First-principles data

We ran DFT (PBE) on ZnFe2S4 (Fd-3m) and found that its magnetization M is 0.3 μ_B/atom.
We ran MACE-MPA-0 (machine-learned potential) on rhombohedral ScBi2AlO6 (R3, rhombohedral) (remark: doubtful: it relaxed to a cell whose proportions differ from the given one's by over 8%; without LO-TO splitting) and found that its top zone-centre optical mode is 627 cm⁻¹.